Computed values

compound, symmetry, system, functional, remark, result
Ca4Sr3, "I4/mmm, no. 139", "neutral strontium vacancy (next to 6 Ca and 8 Sr), 35-atom simulation cell", PBEsol, -, density of states within about 0.4 eV of the Fermi level 1.376 states/eV per atom
Ga3FeLa3Ge2, "P-62m, no. 189", "(10-10) face, d_slab = 6.2 Å", HSE06, -, work function 3.35 eV
Ni9Pt2Co, "P-3m1, no. 164", -, PBEsol+DMFT, -, theoretical band gap 0.00 eV
PdAu, Pmma, "(100) surface, 4.7 Å film", r²SCAN, -, surface energy 1.21 J/m2
SnCrRbSe4, "Pm, no. 6", "neutral selenium vacancy (site 3 of 4), 28-atom simulation cell", r²SCAN, -, mean outward shift of the defect site's first shell of neighbours 0.032 Å; largest shift of a host atom 0.242 Å
ordered Cd0.25Zn0.75S, "P-4m2, no. 115", "antimony-on-zinc substitution (site 1 of 2), 1-in-12 replacement", N12, -, net spin moment of the cell 0.970 μB; largest spin moment on one atom 0.241 μB
IrLaMgGe2, "I-4m2, no. 119", "(100) face, d_slab = 6.2 Å", r²SCAN+SOC, -, density of states within about 0.2 eV of the Fermi level 0.640 states/eV per atom
ordered Mg0.5Cd0.5In2O4, "R3m, no. 160", "neutral indium self-interstitial, 28-atom supercell, referenced to the pure elements", SOGGA, doubtful: it includes the strain energy of another functional's geometry, formation energy 3.60 eV
WMo2Ru5, Fmm2, "neutral B interstitial, 32-atom cell, from the pure elements", GAM, doubtful: it includes the strain energy of another functional's geometry, formation energy -0.01 eV
Cu4Au5Pd, "Cmmm, no. 65", -, SevenNet-0 (machine-learned potential), -, bulk modulus 145 GPa
Ni2RhTe6, "P-31m, no. 162", "(10-10) face, d_slab = 5.8 Å", r²SCAN, -, mean distance to the nearest neighbour 2.493 Å; distance between the film's outermost nuclei 3.856 Å; shortest distance between two atoms 2.462 Å
ordered AgSn0.5Ge0.5SiP3, "P1, no. 1", -, LDA, doubtful: it includes the strain energy of another functional's geometry, formation energy -0.04 eV/atom
GdO2, "C2/m, no. 12", "(010) face, d_slab = 3.9 Å", HISS, -, ionization potential 6.30 eV
AlAsSiS, "P3m1, no. 156", -, r²SCAN+D3(BJ), -, volume 22.5 Å³/atom
Ge5Te6, "C2/m, no. 12", "antimony-on-germanium substitution (site 2 of 3), 1-in-15 replacement", r²SCAN+rVV10, -, substitution energy -0.19 eV
Cs2SbOF5, I4mm, "neutral Cs vacancy, 36-atom cell", r²SCAN, -, net spin moment of the cell 1 μB; largest spin moment on one atom 0.280 μB